With r²SCAN, we obtain for Se on As's site next to interstitial H in zinc-blende GaAs [F-43m] (charge 0, C3v symmetry, local vibrational mode: the 2nd highest of 2, a bend or wag of H across its bond to Ga, 2-fold degenerate) a deuterium isotopic shift Δν in the harmonic approximation (D substituted for the defect H) of -217.5 1/cm and a harmonic isotopic frequency ratio ω_H/ωD (D substituted for the H atom of the defect) of 1.407.
Calculations on the Mg(In)–Si(In) complex in bixbyite In2O3 [Ia-3, #206] (charge 0, C1 symmetry, local vibrational mode: the 6th highest of 6 found about its light atoms, in a phonon gap) with r²SCAN (remark: its lab check passed, but had no case like this; the structure may be metastable in r2SCAN; further local modes may be missing; may lie within the host's longitudinal optical band) yield a harmonic isotopic frequency shift on replacing ²⁴Mg with ²⁶Mg at the defect's Mg site of -1.6 1/cm.
With r²SCAN, we obtain for the Ga(Sb)–H(i) complex in GaSb-I (charge -1, Cs but nearly C3v symmetry, local vibrational mode: the highest of 5, an asymmetric Ga-H-Ga stretch) (remark: rough, as the stretch pulls hard on its neighbours) a deuterium isotopic shift Δν in the harmonic approximation (D substituted for the defect H) of -575.8 1/cm and a harmonic isotopic frequency ratio ω_H/ωD (D substituted for the H atom of the defect) of 1.410.
With r²SCAN, we obtain for the N(O)–Si(Y) complex in bixbyite Y2O3 (charge +4, C1 symmetry, local vibrational mode: the 2nd highest of 6) (remark: its lab check passed, but had no case like this) a harmonic vibrational frequency shift on substituting ³⁰Si for the defect's ²⁸Si of -14.3 1/cm.
Calculations on the Li(Ga)–Mn(Ga) complex in wurtzite GaN (charge -1, Cs symmetry, local vibrational mode: the highest of 7, mostly of atoms other than the defect's Li) with r²SCAN (remark: may lie within the host's longitudinal optical band) yield a change in harmonic vibrational frequency upon ¹⁵N labeling of one ¹⁴N located 2.19 Å from the Li of the defect of -8.6 1/cm.
With r²SCAN, we obtain for Hf on Al's site next to interstitial H in wurtzite AlN [P63mc] (charge 0, Cs symmetry, local vibrational mode: the 3rd highest of 3) a deuterium isotopic shift Δν in the harmonic approximation (D substituted for the defect H) of -339.8 1/cm and a harmonic isotopic frequency ratio ω_H/ωD (D substituted for the H atom of the defect) of 1.358.
Calculations on the N(Te)–V(Te) complex in ZnTe [F-43m, #216] (charge +1, Cs symmetry, local vibrational mode: the 2nd highest of 6 found about its light atoms) with r²SCAN (remark: the structure may be metastable in r2SCAN; further local modes may be missing) yield an isotopic shift in harmonic frequency on replacing the defect's ¹⁴N with ¹⁵N of -16.1 1/cm.
With r²SCAN, we obtain for the Hf(Zr)–N(O) complex in baddeleyite (ZrO2) (charge +4, at a 3-fold site of O, C1 symmetry, local vibrational mode: the 2nd highest of 2, an asymmetric O-N-O stretch) (remark: its lab check passed, but had no case like this) an isotopic shift in harmonic frequency on replacing the defect's ¹⁴N with ¹⁵N of -18.8 1/cm.
Calculations on the N(O)–V(O) complex in Cu2O [Pn-3m, #224] (charge -1, Cs but nearly C3v symmetry, local vibrational mode: the 3rd highest of 3) with r²SCAN (remark: its lab check passed, but had no case like this; the structure may be metastable in r2SCAN) yield an isotopic shift in harmonic frequency on replacing the defect's ¹⁴N with ¹⁵N of -17.2 1/cm.
Calculations on Mg on Zn's site next to interstitial Li in wurtzite ZnO [P63mc] (charge +1, Cs symmetry, local vibrational mode: the 4th highest of 5, in a phonon gap) with r²SCAN (remark: its lab check passed, but had no case like this) yield a harmonic isotopic frequency shift on replacing ²⁴Mg with ²⁶Mg at the defect's Mg site of -4.8 1/cm.
Calculations on O on P's site next to interstitial H in zinc-blende GaP [F-43m] (charge +2, Cs symmetry, local vibrational mode: the 2nd highest of 4, a bend or wag of H across its bond to O) with r²SCAN yield a deuterium isotopic shift Δν in the harmonic approximation (D substituted for the defect H) of -272.5 1/cm, a harmonic isotopic frequency ratio ω_H/ωD (D substituted for the H atom of the defect) of 1.380 and an isotopic shift in harmonic frequency when the defect's ¹⁶O is replaced by ¹⁸O of -2.1 1/cm.
With r²SCAN, we obtain for the S(C)–C(i) complex in 4H-SiC (4H polytype, charge +1, C1 symmetry, local vibrational mode: the 2nd highest of 2 found about its light atoms, mainly a stretch of Si-C) (remark: may lie within the host's longitudinal optical band) a ¹²C→¹³C isotope shift of the harmonic frequency for the defect's C atom of -9.0 1/cm.